Calculated properties

- half-Heusler TiPtGe [F-43m], Cr substituting for Ti, 12.5% Cr: SOGGA11 total spin moment ms of the cell 2 μ_B, largest local spin magnetic moment μ_spin 2.430 μ_B